Simulation summary

clean rhodium (111) surface, ordered monolayer of the thiol C11H24S (R-SH → RS* + ½ H2, R = undecyl) | BEEF-vdW on rev-vdW-DF2 geometries (remark: not checked against measurements; a small difference, which magnifies errors) | reaction energy per additional molecule as coverage goes from 4.02 to 4.60 nm⁻² (negative if favourable): -1.7 eV | reaction energy per additional molecule as coverage goes from 4.60 to 5.36 nm⁻² (negative if favourable): -2.5 eV
amorphous phase of ZrO2, reaction Zr-O + HBr → Zr-Br + H-O of one molecule with one Zr-O bond, minimum over the sampled bonds of this type | r2SCAN+rVV10 (remark: barely checked against measurements; a learned potential made the glass; probably about 0.2 eV too low, to judge by coupled cluster on molecules; the search is unsure in glasses with a metal; the molecule may have easier ways to react) | saddle-point energy (isolated molecule + pristine glass taken as zero): 1.22 eV
exchange reaction MoF5(g) + SiH(CH3)3(g) → MoHF4(g) + SiF(CH3)3(g) | r2SCAN-D4//ωB97X-D3(BJ) (ωB97X-V for some structures) (remark: not checked against measurements) | activation enthalpy ΔH‡ at 298 K for the doublet pathway from isolated reactants: 4.6 kJ/mol
Zn-substituted m-phase Hf0.5Zr0.5O2 (P21/c) with a Zn cation fraction of 3.12% and a compensating O-vacancy fraction of 1.56%, epitaxially strained to the (111) plane of the polar phase at +2% biaxial strain, in its own lowest-energy orientation, single Zr16Hf15ZnO63 SQS | HSE06 on r2SCAN+rVV10 geometries (remark: not checked against measurements) | calculated bandgap (counting any defect levels): 5.13 eV
fluorinated alpha-Al2O3 (0001) bearing 5.1 on-top F/nm² and 5.1 bridge-bonded F/nm², recoil ejection of AlF from the surface, outward-normal kick to the whole AlF group incl. shared ligands, 5 Al-O and 2 F-Al bonds to the surface, Al 3.24 Å below the highest atom, 1.37 nm² cell, 0 K | r2SCAN | mean length of its Al-O bonds to the surface before the kick: 1.87 Å | mean length of its F-Al bonds to the surface before the kick: 1.98 Å | pre-kick Al-F bond length in the group: 1.90 Å | net Bader charge on the group before the kick: 1.59 e | Bader charge on the kicked Al atom before the kick: 2.51 e | average net atomic charge (Bader) per Al atom bonded to it before the recoil is applied: 2.51 e
W(110)-(2×1) with 0.5 ML of O in threefold hollow sites, surface W atom (bonded to O and 10 W, and to O of the adsorbate; 1.1 Å below the adsorbate-free surface's top heavy atom; one of 4 alike) beside reacted RuO4 (split into O2Ru (on W) and 2 × O (on W)), adsorbed at a surface density of 0.88 × 10¹⁴ per cm² | r2SCAN on r2SCAN+rVV10 geometries (remark: other products may be lower) | atoms-in-molecules (AIM) charge on W in the ground state: 0.80 e | q_Bader(W) with the core hole (hole charge included): 0.25 e | difference between the highest and lowest initial-state W 4f7/2 shifts of like atoms: 0.23 eV
clean nickel (111) surface, ordered monolayer of the alcohol C4H10O (R-OH → RO* + ½ H2, R = butyl) | BEEF-vdW on rev-vdW-DF2 geometries (remark: not checked against measurements; a small difference, which magnifies errors) | reaction energy per additional molecule as coverage goes from 3.85 to 4.81 nm⁻² (negative if favourable): -0.7 eV | reaction energy per additional molecule as coverage goes from 4.81 to 5.50 nm⁻² (negative if favourable): 0.7 eV
Zn substituting for W in amorphous Ru46W28N26, mean value over the sites sampled | r2SCAN (remark: not checked against measurements; a learned potential made the glass; only 1 site gave a value; sites were chosen for an easy hop of the host's atom) | dopant–vacancy pair binding energy, adjacent W vacancy, positive if attractive: -0.85 eV | excess activation energy of vacancy-mediated hopping over W's own (hop barrier difference less vacancy binding): -0.25 eV
first transition state in the aqueous cleavage of the Zr-N bond of ZrF3-NH2 (a cluster model of the oxidised surface of a nitride of Zr) by F⁻, 3 further explicit waters, etchant at 1 mol/L, a path on which the metal first binds the new group; at this point: Zr-F forms | ωB97M-V/SMD//B3LYP-D4 | Zr-N Wiberg bond order (bond to the leaving group): 0.34 | IAO partial charge of the central Zr: 1.82 e | IAO atomic charge on the departing N atom: -0.80 e | Wiberg bond index (WBI) for the incipient Zr–F bond: 0.09
complexation of aqueous WO2(OH)2(H2O)2 by C7H6O3 to form WO(C7H4O3)(OH)2(H2O) plus 2 H2O, ligand, in any protonation state: salicylate | LC-ωPBE-D3(BJ)/SMD//B3LYP-D4 with no outer waters (remark: not checked against measurements, and ωB97M-V/SMD's mean absolute error on binding constants is 9.3 log units) | log_10 K (25 °C): 2.0
a single Sb adatom on Mg(0001) | RPBE (remark: not checked against measurements) | E_ads (vs. isolated atom, negative = bound): -2.701 eV
IrSi (iridium monosilicide) (Pnma), vacancy-mediated Re diffusion, substitutional on the Ir site, paired with an Ir vacancy, b < a < c setting, chemical potentials limited by the elemental phases or spontaneous vacancy formation, competing compounds neglected | PBEsol on r2SCAN geometries (remark: the same calculation in r2SCAN missed its lab check; diffusion in real samples may be far faster) | Ir-rich activation energy for diffusion via equilibrium vacancies: 4.81 eV | Si-rich activation energy for diffusion via equilibrium vacancies: 3.36 eV
interstitial H near the interface of Hf0.5Zr0.5O2/SiO2 on Si(001), 0.7 Å into the amorphous SiO2 from interface 1, the upper (001) face of Si against SiO2, bonded to 2 Si at charge +1, bonded to 1 Si at charge -1 | r2SCAN (remark: one site in one model; shallow levels aren't counted; its depth differs with its charge) | most stable defect charge state with the Fermi energy at the top of the silicon valence band: 1 e | charge state of lowest formation energy at the Si conduction band minimum: -1 e
V_O + S near the interface of m-HfO2(001) on amorphous SiO2, interface 1, 0.2 Å deep in the monoclinic HfO2 | r2SCAN (remark: one site in one model; the defect moves or rebonds away from this site; not checked against measurements) | binding energy (positive if bound) relative to a free S atom (Fermi level at mid-gap of monoclinic HfO2): 2.99 eV
the aqueous oxidation of the Si-Si bond of Si(SiH3)3-SiH3 (a cluster model of silicon) by H2O2 with F⁻, 3 further explicit waters, etchant at 1 mol/L, its parts already together, multistep oxidation | ωB97M-V/SMD//B3LYP-D4 (remark: this method missed its lab check) | Gibbs energy of activation at 25 °C taken as the largest increase from the reactants or any preceding minimum: 86.8 kJ/mol | decadic logarithm of the Eyring–Polanyi rate per bond in s⁻¹ at 25 °C with the pre-formed etchant complex at 1 mol dm⁻³: -2.4
N on O's site near the interface of amorphous HfO2 on amorphous InGaZn4O7, 0.7 Å into the amorphous HfO2 from interface 2, at a site bonded to 3 Hf | HSE06 (remark: one site in one model; a metastable level; includes a wider rearrangement of the stack; not converged with the cell's size; its depth differs with its charge; this method missed its lab check; includes rebonding) | vertical CTL (+2 → +3) referenced to the VBM of a-InGaZn4O7: 0.37 eV | structural relaxation energy after vertical charging, q = +2 to q = +3: 1.79 eV | ΔQ between the relaxed geometries of charge states +3 and +2: 46.9 amu^½ Å
amorphous In-Ga-Zn oxide (In:Ga:Zn = 10:1:1), In atom (bonded to 6 O; 3.29 Å from the defect) at an O vacancy (charge +2; the missing O was bonded to 3 In; nearest metals In at 1.8 Å, In at 2.4 Å, In at 2.5 Å, In at 3.2 Å and In at 3.3 Å) | r2SCAN (remark: such values missed their lab check, which had only other elements; a learned potential made the glass; the sign means little, as η is near 1) | nuclear quadrupole interaction constant C_Q(¹¹⁵In): 91 MHz | asymmetry η_Q of the quadrupole coupling tensor: 0.97
vacancy on the C site near the SiO2-on-4H-SiC(1-100) interface, interface 1, site 0.2 Å inside 4H-SiC, with 1 O and 3 Si nearest neighbours bonded | HSE06 (remark: one site in one model; one charge is only metastable; the defect moves or rebonds away from this site; its rebonding leaves an atom further out short of a bond; this method missed its lab check) | 0/-1 trap level above the valence band edge of amorphous SiO2: 5.96 eV | E_C − E_t (0/-1, a-SiO2): 1.51 eV
reaction AlH3(N(CH3)3)* → AlH3* + N(CH3)3* on Al-terminated RuAl(100) precovered with 2.5 (EtCp) per nm², simulation cell of 1.61 nm² in the surface plane | harmonic transition-state theory on rev-vdW-DF2 (remark: this method missed its lab check on clean surfaces' barriers; the barrier may be too high, as the path starts above the reactants' lowest state; the layer rearranges into a higher form than its reference, and a lower one may exist; the search may have missed a lower arrangement of the layer; any barrier to entering the layer is left out; only an estimate, as no saddle converged; may be too fast, as any rise to the separated fragments isn't counted) | log₁₀ of the reaction probability per gas-surface collision at 300 °C, without blocking by the layer: 0.0
the gas-phase protolysis RuOF4 + HI → RuOF3I + HF | ωB97X-D3(BJ) | reacting Ru-F bond length in reactant 1: 1.83 Å | BO_Mayer(Ru–F) of the reacting bond in reactant 1: 0.83 | first reactant's Hirshfeld charge on ruthenium: 1.00 e | internuclear distance of the reacting H–I bond in the second reactant: 1.61 Å | Mayer bond order of the second reactant's reacting hydrogen–iodine bond: 0.99
zinc-blende GaP (F-43m), N on P's site next to a vacancy of Ga, charge -1, spin 1, about C3v symmetry, nucleus: Ga with 4 P at 2.36 to 2.37 Å, 4.6 Å from the atom with the most spin, mean of 6 alike | PBEsol on HSE06 geometries (remark: the isotropic part lacks core polarization) | ⁶⁹Ga isotropic hyperfine coupling: -4.11 MHz | dipolar hyperfine coupling T(⁶⁹Ga) (A∥ = A_iso + 2T): -0.13 MHz
amorphous ternary oxide containing indium and zinc in a mole ratio of 1 to 2, Zn atom (bonded to 4 O; 3.54 Å from the defect) at an O vacancy holding two H (charge 0; as two H on metals; the missing O was bonded to 1 In and 3 Zn; nearest metals Zn at 1.9 Å, Zn at 2.0 Å, In at 2.1 Å, Zn at 2.7 Å and Zn at 2.9 Å) | r2SCAN (remark: such values missed their lab check; a learned potential made the glass) | electric quadrupole interaction constant C_Q(⁶⁷Zn): 33.9 MHz | asymmetry η_Q of the quadrupole coupling tensor: 0.43
Mo(110)-(2×1) with 0.5 ML of O in threefold hollow sites, C atom (in C9H24N3Zr; bonded to 2 H, N, C and Zr) of reacted Zr(NEtMe)4 (split into C9H24N3Zr (on Mo and O) and C3H8N (on Mo)), adsorbed at a surface density of 0.55 × 10¹⁴ per cm² | r2SCAN ΔSCF on r2SCAN+rVV10 geometries (remark: its lab check passed, but had no case like this; other products may be lower) | C 1s binding energy (referenced to the Fermi level, calibrated to one measured line): 285.92 eV
wurtzite gallium nitride (P63mc), Mo substituting for Ga, charge +2, spin 1/2, about Cs symmetry, nucleus: Ga with 4 N at 1.91 to 2.02 Å, 3.25 Å from the atom with the most spin, mean of 2 alike | HSE06 | ⁶⁹Ga quadrupole coupling constant: 27.3 MHz | asymmetry of the EFG tensor: 0.26 | Voronoi spin population of the atom: 0.009 electrons | spin-up minus spin-down s occupation in the atom's PAW sphere: 0.003 electrons | net p-electron spin within the atom's projector augmented-wave sphere: 0.007 electrons | d-projected spin magnetization within the atom's PAW sphere: 0.001 electrons
ScN (Fm-3m), in shear on (110) along [1-10], other stresses relaxed | RPBE | Cauchy shear stress τ under 1.4% shear deformation: 1.75 GPa | Cauchy shear stress τ under 3.5% shear deformation: 4.34 GPa
amorphous In-Zn oxide (In:Zn = 1:5), H atom (of a hydroxyl; nearest O at 0.989 and 1.72 Å; its O has Zn at 2.04 Å (which has 4 O), Zn at 2.06 Å (4 O), In at 2.47 Å (6 O)) at interstitial H (charge +1; as a hydroxyl; nearest metals Zn at 2.4 Å, Zn at 2.4 Å, Zn at 2.5 Å, In at 2.7 Å and Zn at 2.7 Å) | HSE06 on r2SCAN geometries (remark: such values missed their lab check, which had only other elements; a learned potential made the glass) | ²H quadrupole coupling C_Q (eQV_zz/h): 0.217 MHz | asymmetry η_Q of the quadrupole coupling tensor: 0.06
F adsorbed on clean Pd(111), coverage 30.5 nm⁻², reaction HF(g) → F(surface) + 1/2 H2(g), lateral cell area of 0.79 nm² | r2SCAN+rVV10 (remark: this method missed its lab check; a rebuilt layer, which a real surface needn't reach; its electronic state is in doubt; r2SCAN+rVV10's magnetism here may be an artefact) | average reaction energy from zero to this coverage: 0.69 eV
third transition structure along the Si–N scission pathway for the aqueous reaction of H2F3⁻ with silicon nitride modeled as a Si(NH2)3-NH2 cluster, 3 further explicit waters, etchant at 1 mol/L, associative path; at this point: Si-N breaks | B3LYP-D4/C-PCM | imaginary frequency magnitude: 82 cm⁻¹
gaseous Ir(allyl)(CO)3, name: (allyl)tricarbonyliridium | G0W0@ωB97X-D3(BJ)//ωB97X-D3(BJ) (remark: not checked against measurements) | E_B of occupied level 19 (numbered from the HOMO, degenerate levels grouped): 22.0 eV | E_B of occupied level 20 (numbered from the HOMO, degenerate levels grouped): 25.6 eV | E_B of occupied level 21 (numbered from the HOMO, degenerate levels grouped): 34.7 eV
gaseous AlMe2(nPr), name: dimethyl(propyl)aluminium | binary-encounter-Bethe (BEB) theory on G0W0 levels//ωB97X-D3(BJ) (remark: not checked against measurements) | Maxwell-averaged electron ionisation rate coefficient ⟨σv⟩ at T_e = 2 eV: 4.6e-16 m³/s | Maxwell-averaged electron ionisation rate coefficient ⟨σv⟩ at T_e = 3 eV: 3.9e-15 m³/s | Maxwell-averaged electron ionisation rate coefficient ⟨σv⟩ at T_e = 5 eV: 2.6e-14 m³/s | Maxwell-averaged electron ionisation rate coefficient ⟨σv⟩ at T_e = 10 eV: 1.4e-13 m³/s
the aqueous equilibrium [SnCl2(H2O)] ⇌ [SnCl2(OH)]⁻ + H⁺ | ωB97M-V/C-PCM//B3LYP-D4 with no outer waters and a literature proton hydration energy (remark: the same calculation in ωB97M-V/SMD missed its lab check) | pKa (25 °C): -0.3
gas-phase protolysis Ni(CH2CHCH2)Cp + (CH3)2NNH2 → Ni(CH3N(CH3)NH)Cp + CH3CHCH2 | transition-state theory with Eckart tunneling on ωB97M-V//ωB97X-D3(BJ) (remark: this method missed its lab check on rates) | base-10 logarithm of the limiting high-pressure rate constant k_∞ in cm³ molecule⁻¹ s⁻¹ at 100 °C: -26.1 | base-10 logarithm of the limiting high-pressure rate constant k_∞ in cm³ molecule⁻¹ s⁻¹ at 200 °C: -24.1 | base-10 logarithm of the limiting high-pressure rate constant k_∞ in cm³ molecule⁻¹ s⁻¹ at 300 °C: -22.7 | base-10 logarithm of the limiting high-pressure rate constant k_∞ in cm³ molecule⁻¹ s⁻¹ at 400 °C: -21.6